ordered Sn0.0625Si0.25Ge0.6875 in Pm; HSE06 (remark: doubtful: it includes the strain energy of another functional's geometry); Sn5Ge11–Si5Ge11 mixing energy (Pm endmembers as reference): 16.49 meV/atom